Simulation summary

compound, theory, remark, "log10 of the reverse rate constant in s⁻¹ at 300 °C, per site at unit coverages"
"Mo(HF)(NH)_ads → Mo(NH)_ads + HF_ads on Mo₂N(001) (β phase, Mo/N surface termination)", harmonic transition-state theory on r2SCAN+rVV10//rev-vdW-DF2, the same calculation in rev-vdW-DF2 missed its lab check on barriers; the program warned about an electronic state, 11.2
CCCC* → CCC* + C* step on the Al-terminated (001) facet of θ-CuAl₂, harmonic transition-state theory on RPBE//rev-vdW-DF2, the surface itself rearranges; a much lower path may exist, 0.3